DFT results

Formula & System & Method & Remark & Result \\
\hline
1:3 reaction of gaseous MoI4 and SiH3N(CH3)2 yielding one formula unit of solid MoSi2 plus SiI4(g), 3 CH3NCH2(g) and 6 H2(g) & - & CCSD(T) with measured sublimation enthalpies and rev-vdW-DF2's formation energy of the solid & - & Δ_rH(298 K) -0.38 eV \\
amorphous ternary oxide containing indium and gallium in a mole ratio of 1 to 2 & O atom (bonded to 3 Ga; 2.71 Å from the defect) at an O vacancy holding one H (charge -1; as H on metal; the missing O was bonded to 4 Ga; nearest metals Ga at 1.7 Å, Ga at 2.0 Å, Ga at 2.2 Å, Ga at 2.2 Å and Ga at 3.3 Å) & r2SCAN & not checked against measurements; a learned potential made the glass; it may ionize in a larger cell; metals trap two of the electrons, and in HSE06 such forms are almost never as stable as charge +1; without the cell's charged background, about 0.2 eV higher per unit of positive charge; with the core hole its sign may differ & initial-state contribution to the O 1s binding energy shift from the average over O atoms in the defect-free film 0.45 eV; initial-state ΔBE(O 1s) vs. the same atom without the defect 0.40 eV \\